Simulation summary

amorphous HfO2 with 6.7 OH per 100 Å² of surface, reaction Hf(NMe2)4 → HfC8H24N4(H)* (in which the surface's O-H bond parts, with what it took from the surface in brackets; Hf(NMe2)4 = tetrakis(dimethylamido)hafnium) at a full inhibitor layer of iodoethane (bound by EtI → C2H5* + I*; 1.7 per nm²), less one molecule per cell,, 1.19 nm² cell, gas at 10 Pa by transition-state theory on optB88-vdW//r²SCAN+rVV10 (remark: not checked against measurements; one patch of a glass that a learned potential made; the product can fall back, so it assumes a further step that takes 1 s; with estimated vibrations) -> lg(r_net / s⁻¹) per site, competing pathways excluded, T = 150 °C 4.1, lg(r_net / s⁻¹) per site, competing pathways excluded, T = 250 °C 0.2, lg(r_net / s⁻¹) per site, competing pathways excluded, T = 350 °C -3.2
amorphous SiO2 surface model with OH at 4.1 nm⁻² and a bound Mo(CO)5 species produced from Mo(CO)6 with loss of CO, reaction Mo(CO)5* + H2 → Mo(CO)5(H2) (which leaves the surface), 1.45 nm² cell, gas at 10 Pa by transition-state theory on rev-vdW-DF2//r²SCAN+rVV10 (remark: not checked against measurements; one patch of a glass that a learned potential made; the slab has a lower form) -> lg(r_net / s⁻¹) per site, competing pathways excluded, T = 150 °C -0.3, lg(r_net / s⁻¹) per site, competing pathways excluded, T = 250 °C 0.6, lg(r_net / s⁻¹) per site, competing pathways excluded, T = 350 °C 1.2, lg(r_net / s⁻¹) per site, competing pathways excluded, T = 450 °C 1.7
clean Ru(0001) surface, reaction [CHO2]* + HfCl4 → Cl* + [CHO2]HfCl3* at a full inhibitor layer of HCOOH (bound by HCOOH → CHO2* + ½ H2; 7.6 per nm²), less one molecule per cell,, 1.57 nm² cell, gas at 10 Pa by transition-state theory on optB88-vdW//r²SCAN+rVV10 (remark: not checked against measurements; the product can fall back, so it assumes a further step that takes 1 s; with estimated vibrations) -> lg(r_net / s⁻¹) per site, competing pathways excluded, T = 150 °C -3.5, lg(r_net / s⁻¹) per site, competing pathways excluded, T = 250 °C -2.8, lg(r_net / s⁻¹) per site, competing pathways excluded, T = 350 °C -2.4
clean W(110) surface, reaction SiMe3Cl → C3H8ClSi* + H* (by C-H scission; SiMe3Cl = chlorotrimethylsilane), 1.13 nm² cell, gas at 10 Pa by transition-state theory on optB88-vdW//r²SCAN+rVV10 (remark: r2SCAN+rVV10 missed its lab check on sticking probabilities; assumes that the H is carried off; with estimated vibrations) -> lg(r_net / s⁻¹) per site, competing pathways excluded, T = 150 °C 1.9, lg(r_net / s⁻¹) per site, competing pathways excluded, T = 250 °C 1.6, lg(r_net / s⁻¹) per site, competing pathways excluded, T = 350 °C 1.4, lg(r_net / s⁻¹) per site, competing pathways excluded, T = 450 °C 1.3
amorphous Al2O3 with 7.2 OH per 100 Å² of surface, reaction MoOF4 → MoOF3* + F* at a full inhibitor layer of acetic acid (bound by AcOH + OH* → C2H3O2* + H2O; 5.4 per nm²), less one molecule per cell,, 1.11 nm² cell, gas at 10 Pa by transition-state theory on rev-vdW-DF2//r²SCAN+rVV10 (remark: not checked against measurements; one patch of a glass that a learned potential made; the product can fall back, so it assumes a further step that takes 1 s; the reference layer relaxed to a lower form; the slab has a lower form; with estimated vibrations) -> lg(r_net / s⁻¹) per site, competing pathways excluded, T = 250 °C -16.9, lg(r_net / s⁻¹) per site, competing pathways excluded, T = 400 °C -16.3, lg(r_net / s⁻¹) per site, competing pathways excluded, T = 550 °C -15.9
amorphous Si3N4 with surface densities of 4.3 NH2 and 4.3 NH per nm², reaction N-H* + Ru(tmm)(CO)3 → N-Ru(CO)3(tmm·H)* (Ru(tmm)(CO)3 = tricarbonyl(trimethylenemethane)ruthenium) at a full inhibitor layer of benzenethiol (bound by PhSH + NH2* → C6H5S* + NH3; 3.4 per nm²), 1.16 nm² cell, gas at 10 Pa by transition-state theory on ωB97M-V//r²SCAN+rVV10 (remark: not checked against measurements; from a constrained structure, not a true saddle; its edge-sharing tetrahedra may be unusually reactive; one patch of a glass that a learned potential made; the final products' energy is unknown; the slab has a lower form; with estimated vibrations) -> lg(r_net / s⁻¹) per site, competing pathways excluded, T = 150 °C -45.1, lg(r_net / s⁻¹) per site, competing pathways excluded, T = 250 °C -36.6, lg(r_net / s⁻¹) per site, competing pathways excluded, T = 350 °C -30.8
bare TiN(100), reaction Ru(EtCp)2 → C14H17Ru* + H* (by C-H scission, on the surface's metal atoms; Ru(EtCp)2 = bis(ethylcyclopentadienyl)ruthenium) at a full inhibitor layer of hexamethyldisilazane (bound by SiMe3(NHSiMe3) → Si2C6H18N* + ½ H2; 1.7 per nm²), less one molecule per cell,, 1.78 nm² cell, gas at 10 Pa by transition-state theory on rev-vdW-DF2//r²SCAN+rVV10 (remark: not checked against measurements; assumes that the H is carried off; from a constrained structure, not a true saddle; its electronic state is in doubt; other bonds change too; with estimated vibrations) -> lg(r_net / s⁻¹) per site, competing pathways excluded, T = 150 °C 0.6, lg(r_net / s⁻¹) per site, competing pathways excluded, T = 250 °C 0.2, lg(r_net / s⁻¹) per site, competing pathways excluded, T = 350 °C 0.0